Computed values

Task: estimate the PET-OMat-S (machine-learned potential) result for Na<sub>6</sub>LiAgS<sub>4</sub> (C2/m).
Answer: lowest zone-center optical phonon frequency (negative if imaginary) 58.95 1/cm

Q: What does DFT (LDA) give for Al<sub>3</sub>InN<sub>4</sub> (Pm-3m) (at 6 GPa)?
A: The lowest zone-center optical phonon frequency (negative if imaginary) is 193.7 1/cm and the mean high-frequency relative permittivity is 5.823.

Q: What does SevenNet-l3i5+D3(BJ) (machine-learned potential) give for Sc<sub>3</sub>Ga<sub>2</sub>AlN<sub>6</sub> (Cm)?
A: The lowest zone-center optical phonon frequency (negative if imaginary) is 113.4 1/cm.

Q: What does PET-OMat-S (machine-learned potential) give for a 2D form of digallium trisulfide (Ga<sub>2</sub>S<sub>3</sub>)?
A: The lowest zone-center optical phonon frequency (negative if imaginary) is -168.3 1/cm.